At the r2SCAN molecular dynamics level, the recoil ejection of F from the surface of Mo(110), with half a layer of O in threefold hollows (2×1), then modified (added F: 7.2 per nm²) (kick along the outward normal to the F atom, which has 3 F-Mo bonds to the surface and lies 0.02 Å below the highest atom, 1.12 nm² cell at 0 K, one trajectory after a recoil of 5.287 eV) shows a peak magnitude of the restoring force acting on the F recoil of 2.97 eV/Å, an upward shift of the fluorine atom where the force is largest of 0.54 Å, a θ_exit (from the surface normal, as the F comes clear) of 7 deg, a lateral kinetic energy of the F atom as it clears the surface of 0.01 eV, a kinetic energy in the slab upon escape of the fluorine atom of 0.21 eV and a maximum displacement magnitude among slab atoms when the F recoil has just cleared the surface of 0.21 Å.